First-principles data

Calculations on SnSi3 (space group R3m) with HSE06 yield a formation energy from the elements of 0.14 eV per atom. Calculations on RbMg4Bi3 (space group P4/mmm) with r²SCAN yield a formation energy from the elements of -0.47 eV per atom. Calculations on Ti2TaNbN4 (space group I4/mmm) with HSE06 yield a formation energy from the elements of -1.42 eV per atom. Calculations on W7Ge (space group Pm-3) with MACE-MPA-0 (machine-learned potential) yield a formation energy from the elements of 0.13 eV per atom.